compound; symmetry; case; functional; remark; result
amorphous InGaZnO_x (In/Ga/Zn molar ratio 1/1/2); -; "Zn atom (bonded to 4 O; 3.72 Å from the defect) at an O vacancy (charge +2; the missing O was bonded to 1 In and 2 Zn; nearest metals Zn at 2.0 Å, Zn at 2.4 Å, In at 2.7 Å, Ga at 3.1 Å and Ga at 3.5 Å)"; DFT-r2SCAN; "such values missed their lab check; a learned potential made the glass"; "QCC C_Q for Zn-67 47.3 MHz; asymmetry parameter η of the electric field gradient tensor 0.17"
zinc-blende GaAs; F-43m; beryllium-on-gallium substitution complexed with an oxygen-on-arsenic substitution, charge 0, C3v symmetry, local vibrational mode: the highest of 3, 2-fold degenerate; HSE06 at r2SCAN's lattice; -; harmonic wavenumber for a supercell of 64 lattice sites with single-k-point sampling 574 cm⁻¹
bilayer of HfSSe (Se-Hf-S from the bottom) on GaSe sliding from AbbA BcA to AbbA CaB stacking; -; atomic planes listed from the bottom, A/B/C for anions, layers strained to share one in-plane unit cell; rev-vdW-DF2; not checked against measurements; "cell parameter a 3.728 Å; change in the potential step ΔV = V(vacuum above) − V(vacuum below) 102.4 mV; switchable 2D polarisation (half the magnitude of the change in vertical dipole per unit area) 0.453 pC/m"
the reaction RhF6* → RhF5* + F* on Si-terminated MnP-type RhSi(011) (axes b < a < c) precovered with 10.1 F per nm²; -; 1.58 nm² cell; harmonic transition-state theory on RPBE//rev-vdW-DF2; "the surface itself rearranges; it may split as it lands; the layer has a lower arrangement that the search missed; the saddle has no imaginary mode on a rigid slab; a structure isn't fully relaxed; the layer rearranges into a higher form than its reference, and a lower one may exist; may include a further rebuilding of the surface; may be too fast, as any rise to the separated fragments isn't counted"; "log10 k_fwd (s⁻¹) at 200 °C 10.1; log10 k_fwd (s⁻¹) at 300 °C 10.7; log10 k_fwd (s⁻¹) at 400 °C 11.1"
Rh(111) surface carrying 24.1 adsorbed hydrogen atoms per nm², with no termination before adsorption; -; surface unit cell of 0.75 nm²; r2SCAN+rVV10; "a rebuilt layer, which a real surface needn't reach; from a provisional projection; r2SCAN+rVV10's magnetism here may be an artefact"; "ICOHP(H-Rh), mean for added H bonded to 3 Rh -1.65 eV; mean ICOBI per H–Rh bond, added H with 3 Rh neighbors 0.24"
single Sb adatom at a close-packed step of Nb(110); -; -; DFT-PBEsol; -; step-foot site energy referenced to the terrace -0.929 eV
a-In-Ga-O (cation ratio In:Ga = 1:1); -; O atom (bonded to 1 In and 2 Ga at 1.87 to 2.18 Å), defect-free, melt-quenched sample 7; DFT-r2SCAN; "such values missed their lab check; a learned potential made the glass; the sign means little, as η is near 1"; "oxygen-17 quadrupolar coupling C_Q -4.47 MHz; asymmetry parameter η of the electric field gradient tensor 0.98"
cubic Y2O3; Ia-3; Zn_i diffusion, path: the lowest for long-range travel, charge +2; DFT-r2SCAN; not checked against measurements; "energy barrier to migration with the cell volume changed hydrostatically by -1.5% 0.736 eV; energy barrier to migration with the cell volume changed hydrostatically by +1.5% 0.827 eV; migration energy at -2% biaxial strain in the (001) plane for the most favorable orientation 0.649 eV; migration energy at +2% biaxial strain in the (001) plane for the most favorable orientation 0.720 eV; activation energy for migration in the most favorable orientation, uniaxially stressed along [110] to -1% strain 0.729 eV; activation energy for migration in the most favorable orientation, uniaxially stressed along [110] to +1% strain 0.771 eV"
rearranged form of fluorinated wurtzite ZnO(10-10), with F, after replacing 3.0 O per nm² by 2 F each; -; removal of one surface atom as ZnF2(g), 1.34 nm² cell; RPBE//r2SCAN+rVV10; "not checked against measurements; a rebuilt layer, which a real surface needn't reach; an upper bound"; E_removal (easiest site found, any ligands from the surface) 2.18 eV
Co; P63/mmc; in tension along [0001], other stresses relaxed; DFT-PBEsol; past the first instability in PBEsol; "spacing of the Co-Co neighbours stretched most by the load at 27.5% strain in tension 2.878 Å; spacing of the Co-Co neighbours stretched most by the load at 30% strain in tension 2.921 Å; spacing of the Co-Co neighbours stretched most by the load at 32.5% strain in tension 2.964 Å; spacing of the Co-Co neighbours stretched most by the load at 35% strain in tension 3.007 Å"
adsorbed AlCl3I → adsorbed AlCl3 + adsorbed I on η2-CuAl(001) with Al/Cu termination, lattice axes labelled so that b < c < a; -; -; rev-vdW-DF2; this method missed its lab check; transition-state energy relative to the adsorbed reactant 0.09 eV
reaction Ru(Me-amd)2(CO)2* → Ru(Me-amd)2(CO)* + CO* on Ru(0001) precovered with 5.0 CH3 per nm²; -; 1.59 nm² cell, Me-amd: N,N'-dimethylacetamidinate; harmonic transition-state theory on RPBE//rev-vdW-DF2; "any barrier to entering the layer is left out; may be too fast, as any rise to the separated fragments isn't counted"; log10 of the reactive sticking coefficient at 300 °C, neglecting site blocking by the layer -30.1